DFT results

Task: estimate the rev-vdW-DF2 result for SiH3CH2CHCH2 adsorbed on Ni/Si-terminated NiSi(111) (remark: some starts fell apart, so it may be short-lived).
Answer: ΔZPE of adsorption 0.04 eV, net charge of the adsorbed species by Bader analysis -1.16 e, ΔWF on adsorption, 1.16 nm² per adsorbate -0.32 eV and ω_max of the adsorbate (harmonic) 2965 cm⁻¹

Q: What does rev-vdW-DF2 give for CH3Cl/γ-TiAl(110) (Al-terminated)?
A: The ΔZPE of adsorption is 0.02 eV, the net charge of the adsorbed species by Bader analysis is -0.06 e, the ΔWF on adsorption, 1.37 nm² per adsorbate is -0.39 eV and the ω_max of the adsorbate (harmonic) is 3087 cm⁻¹.